According to r²SCAN, calcium vanadium molybdenum nitride (Ca2VMoN4) in #194 (remark: the magnetic order is undecided) has a largest atomic magnetic moment of 0.88 μ_B, a J_s of 0.14 T, an absolute DOS spin polarization at E_F of 49 % and an energy change from FM to the most stable non-FM ordering of 0.0 meV per magnetic atom.

According to G0W0 with spin-orbit coupling, Te2SO7 in #31 has a theoretical E_g of 5.70 eV.

At the r2SCAN+rVV10 level, Sn2SiO6 in #62 shows a density of 5.73 g/cm³, an energy relative to competing phases of 232 meV per atom and a crystal binding energy relative to isolated atoms of 5.29 eV/atom.

At the r²SCAN level, barium chromium tin sulfide (BaCr2SnS5) in #12 shows a largest atomic magnetic moment of 2.73 μ_B, a J_s of 0.00 T and an energy change from FM to the most stable non-FM ordering of -2 meV per magnetic atom.

At the r2SCAN+rVV10 level, NiTeSe5 in #1 shows a mean atomic volume of 22.7 A^3/atom.

At the r²SCAN level, Cu2IrO5 in P21/c shows a mean atomic volume of 10.2 A^3/atom.

At the r2SCAN+U level, niobium vanadium oxide (Nb2VO6) in #136 shows a largest atomic magnetic moment of 2.04 μ_B, a J_s of 0.00 T and an energy change from FM to the most stable non-FM ordering of -13 meV per magnetic atom.

At the r2SCAN+U level, copper nickel oxide (CuNi3O4) in #139 shows a mean atomic volume of 9.2 A^3/atom.

At the r²SCAN level, Os2TaAl intermetallic in #225 shows a ΔE_f of -0.65 eV/atom.

According to r²SCAN, ZrW intermetallic in #227 has a density of 12.40 g/cm³, an energy relative to competing phases of 283 meV per atom, a crystal binding energy relative to isolated atoms of 6.65 eV/atom and a DOS at the Fermi level of 1.02 per eV per atom.

According to HSE06 with spin-orbit coupling, BiPa2S6 in P-1 has a difference between the direct and fundamental band gaps (HSE06+SOC) of 0.11 eV and a HSE06 band gap reduction due to spin-orbit coupling of -0.18 eV.

According to r2SCAN+U+rVV10, gallium tin vanadium oxide (Ga2SnVO4) in #2 has a mean atomic volume of 12.8 A^3/atom.

At the r²SCAN level, the (103) surface plane of YAgOTe in #129 shows a γ_surf of 0.72 J/m2.

According to r²SCAN, RhTi4N3 in I4mm has a compression modulus of 250 GPa.

At the r²SCAN level, HfZr8Os3B12 in Pmm2 shows a density of 9.21 g/cm³, an energy relative to competing phases of 51 meV per atom, a crystal binding energy relative to isolated atoms of 7.19 eV/atom and a DOS at the Fermi level of 0.19 per eV per atom.

At the r2SCAN+U level, Al2VBO6 in #62 shows a mean atomic volume of 8.7 A^3/atom.